First-principles data

formula, space group, case, method, remark, result
the reaction Ir(MeCp)(cod)* → Ir(cod)* + (MeCp)* on Ir(111) precovered with 5.6 CO per nm², -, "1.61 nm² cell, cod: 1,5-cyclooctadiene", harmonic transition-state theory on optB88-vdW//rev-vdW-DF2, "the same calculation in rev-vdW-DF2 missed its lab check on clean surfaces' barriers; DFT didn't follow the whole path; may be too fast, as any rise to the separated fragments isn't counted", "decadic logarithm of the forward rate coefficient in s⁻¹ at 200 °C 0.2; decadic logarithm of the forward rate coefficient in s⁻¹ at 300 °C 2.4; decadic logarithm of the forward rate coefficient in s⁻¹ at 400 °C 3.9; log10 of the reactive sticking coefficient at 300 °C, neglecting site blocking by the layer -5.0"
reactant complex of the gas-phase protolysis Rh(acac)(cod) + CH3CH(CH3)OH → Rh(CH3CH(CH3)O)(cod) + Hacac, -, "singlet; Hacac: acetylacetone (enol), acac: acetylacetonate, cod: 1,5-cyclooctadiene", ωB97M-V//ωB97X-D3(BJ), not checked against measurements, "enthalpy minus the summed enthalpies of the isolated reactants, all at 298 K -35.7 kJ mol⁻¹"
amorphous In-Ga-Zn oxide (In:Ga:Zn = 1:1:2), -, "12 O atoms (those within 4 Å of the defect) at an O vacancy (charge +2; the missing O was bonded to 1 Ga and 3 Zn; nearest metals Zn at 2.1 Å, Zn at 2.3 Å, Ga at 2.9 Å, Zn at 2.9 Å and Zn at 3.4 Å)", DFT (r2SCAN), "not checked against measurements; a learned potential made the glass; without the cell's charged background, about 0.2 eV higher per unit of positive charge", initial-state ⟨E_B(defect) − E_B(no defect)⟩ for the O 1s level of the same atoms 0.09 eV
cubic AlSb, "F-43m, No. 216", "antimony replacing aluminum at the intrinsic stacking fault on the (111) plane, net charge 0, measured from its energy on the bulk site", PBEsol on rescaled r²SCAN geometries (VASP), not checked against measurements, "E_seg (hexagonal stacking, 0.5 Å from the fault midplane toward the cation face) -0.188 eV; site energy E_site in hexagonal (ABA) stacking at a distance of 3.1 Å from the central plane of the fault in the anion-face direction -0.035 eV"
interstitial H in amorphous In-Sn oxide (In:Sn = 5:1), -, 155-atom sample no. 2, r²SCAN + transition-state theory, "a learned potential made the glass; the activation energy is too high, to judge by measurements on In-Ga-Zn oxides", "effective activation energy of defect diffusion, charge state +1, 100 to 400 °C 1.40 eV; log10 D_0 (cm²/s), q = +1, 100–400 °C -2.4"
tetragonal AlTiN2, "I4_1/amd, No. 141", "V_N–C complex, C with 3 Al and 3 Ti neighbors", DFT (r2SCAN), -, Bader charge on C -2.43 e; V_Bader(C) 13.4 Å³
wurtzite AlN, P63mc, "C on N's site next to Ge on Al's site, charge +1, spin 1/2, about Cs symmetry, nucleus: Ge with 3 N at 1.88 to 1.89 Å and 1 C at 1.89 Å, part of the defect, 1.89 Å from the atom with the most spin", DD-PBE0 on HSE06 geometries, -, ⁷³Ge quadrupolar coupling constant 38.4 MHz; N↑ − N↓ in the atom's Voronoi cell -0.001 electrons
cyclo[CH(CH3)CH2CH2CH2CH2] on Al-terminated D0₂₃-type ZrAl3(110), -, -, rev-vdW-DF2, -, longest C-C bond length in the adsorbate 1.55 angstrom
a bilayer of MoSiGeN4 (N-Si-N-Mo-N-Ge-N from the bottom) on WSi2N4 in AbBcBbA BcCaCcB stacking, -, "sites lettered from the bottom, anions in capitals, strained to a common lattice", optB86b-vdW, not checked against measurements, calculated band gap 1.2 eV
interstitial Zn near the interface of amorphous SiO2 on amorphous InGaZnO4 (model 2), -, "3.9 Å into the amorphous SiO2 from interface 2, bonded to 3 O at charge +2, unbonded at charge 0", TASK, one site in one model; shallow levels aren't counted; its depth differs with its charge, Fermi-level-independent charge state in the band gap of amorphous InGaZnO4 2 e
hydrogen-free silicon oxycarbide glass with 9 atomic percent carbon (simulated as Si42C10O64), -, "reaction Si-C + HBr → Si-Br + H-C of one molecule with one Si-C bond, product end of the path, representative 1.89 Å Si–C bond, Si with 2 O and 2 C, departing C with 4 Si at 82°, 112° and 120° to the bond", r²SCAN+rVV10, the glass is a bond-switching model, Bader charge on the attacked Si atom 2.91 e; net atomic charge of the leaving C from Bader analysis -2.08 e; partial charge (Bader) on the molecule's Br -0.63 e; partial charge (Bader) on the transferred H 0.00 e
β-Si3N4(0001) with 6.0 NH2 and 6.0 NH per nm², -, "band of the N-H stretch of weakly hydrogen-bonded NH bonded to Ru and Si (one mode per cell) at the reacting site after the step N-H* + Ru(EtCp)(dmpd) → N-Ru(EtCp)* + Hdmpd (dmpd = 2,4-dimethylpentadienyl), 1.5 nm² cell", r²SCAN+rVV10, the product may have lower forms, d_avg of the bonds involved in the stretching mode 1.012 angstrom; Cartesian spring constant between the bonded atoms along the internuclear axis 41.6 eV/Å²; H-bond length d(H···N) 2.35 angstrom